fully passivated Si(100)-2×1 with one NH2 on each dimer atom along one side of the row and one H on each along the other, band of the antisymmetric N-H stretch of NH2 bonded to Si (4 modes per cell), cell area 1.2 nm² by rev-vdW-DF2 (remark: not checked against measurements) => infrared intensity (per cell, field normal to the surface) 2.1 km/mol
α-cristobalite SiO2(101) with 4.9 single silanols per nm², band of the bend of OH bonded to Si (mixed with the motion of the slab's own bonds; the lower in wavenumber of 2 such; one mode per cell) at the reacting site before the step O-SiH2I* + H2O → O-SiH2(OH)* + HI (earlier: SiH2I2 binds at O-H and loses I as HI), 1.6 nm² cell by DFT-PBEsol (remark: not checked against measurements; less sure, as it couples to atoms that were held; rough, from few k-points) => infrared intensity (per cell, summed over both in-plane directions) 250 km/mol